Computed values

We ran HSE06 on the (010) surface of CuPt2S4 (P2/m) (top layer Cu2S2, then Pt, from the bulk band edges) and found that its electron affinity (EA) is 5.44 eV.
When the (10-14) surface of KPrS2 (R-3m) (ending in S over KPr, from the bulk band edges) is calculated with HSE06 (remark: 4f levels left out), the electron affinity (EA) is 2.34 eV.
We ran HSE06 on the (102) surface of Mg3ZnO4 (Pmmm) (ending in Mg3ZnO4 over Mg3ZnO4, from the bulk band edges) and found that its electron affinity (EA) is 0.84 eV.
We ran r²SCAN on the (100) surface of Ca2P2Se6 (P21/c) (ending in Se over Se and Ca, from the bulk band edges) and found that its electron affinity (EA) is 3.31 eV.
We ran HSE06 on the (103) surface of Sr3Sc2O6 (I4/mmm) (ending in Sr over 2 O, from the bulk band edges) and found that its electron affinity (EA) is 0.08 eV.
We ran HSE06 on the (101) surface of LaMnSbO (P4/nmm) (ending in Sb over MnO, from the bulk band edges) and found that its electron affinity (EA) is 3.70 eV.
We ran HSE06 on the (100) surface of C12H8Ag2N4 (C2/c) (top layer half a layer of Ag, then N, from the bulk band edges) and found that its electron affinity (EA) is 2.86 eV.
We ran r2SCAN+U on the (2-21) surface of CuNi9O10 (P-1) (ending in CuNi9O10 over CuNi9O10, from the bulk band edges) and found that its electron affinity (EA) is 3.56 eV.
We ran HSE06 on the (110) surface of indium(II) sulfide (Pnnm) (top layer S, then S and In, from the bulk band edges) and found that its electron affinity (EA) is 4.04 eV.
When the (100) surface of Sr3GaP3 (Cmce) (top layer 2 Sr, then 2 P, from the bulk band edges) is calculated with r2SCAN+rVV10, the electron affinity (EA) is 2.49 eV.
When the (100) surface of NaErCl4 (P2/c) (top layer half a layer of Na, then Cl, from the bulk band edges) is calculated with r2SCAN+rVV10 (remark: 4f levels left out), the electron affinity (EA) is 1.63 eV.
We ran r²SCAN on the (11-20) surface of BaPdWO6 (P312) (top layer O, then O, from the bulk band edges) and found that its electron affinity (EA) is 4.90 eV.
We ran r2SCAN+rVV10 on the (111) surface of Pb3SnTe4 (P4/mmm) (top layer PbTe, then PbTe and SnTe, from the bulk band edges) and found that its electron affinity (EA) is 3.72 eV.
We ran r²SCAN on the (102) surface of Y3BiO7 (P-1) (top layer 3 O, then 3 O and O, from the bulk band edges) and found that its electron affinity (EA) is 4.63 eV.
We ran HSE06 on the (001) surface of CdAsP (I212121) (top layer P, then 2 Cd, from the bulk band edges) and found that its electron affinity (EA) is 4.41 eV.
We ran r²SCAN on the (10-1) surface of strontium yttrium tantalate (P21/c) (top layer O, then O and O, from the bulk band edges) and found that its electron affinity (EA) is 1.73 eV.
We ran HSE06 on the (-112) surface of barium ethanedioate (P-1) (top layer 2 O (out of BaO2), then Ba (out of BaO2) and O, from the bulk band edges) and found that its electron affinity (EA) is 2.86 eV.
We ran HSE06 on the (110) surface of HgZn3S4 (Pmn21) (ending in HgS over ZnS, from the bulk band edges) and found that its electron affinity (EA) is 4.03 eV.
When the (100) surface of murdochite-type Ni6MnO8 (top layer O, then Ni4O2, from the bulk band edges) is calculated with HSE06, the electron affinity (EA) is 2.91 eV.
We ran r²SCAN on the (001) surface of GdO2 (C2/m) (ending in O over Gd, from the bulk band edges) and found that its electron affinity (EA) is 1.77 eV.
We ran r2SCAN+rVV10 on the (20-1) surface of GeVTe6 (C2/m) (top layer Te, then Te and Te, from the bulk band edges) and found that its electron affinity (EA) is 4.55 eV.
When the (110) surface of LiSr2Al(CN2)4 (C2/c) (top layer N, then LiSrC, from the bulk band edges) is calculated with r²SCAN, the electron affinity (EA) is 1.10 eV.
We ran r²SCAN on the (10-2) surface of AgNi(SO4)2 (P-1) (ending in O over O, from the bulk band edges) and found that its electron affinity (EA) is 7.51 eV.
When the (001) surface of orthorhombic lutetium orthoaluminate (top layer 2 O, then O, from the bulk band edges) is calculated with HSE06, the electron affinity (EA) is -0.19 eV.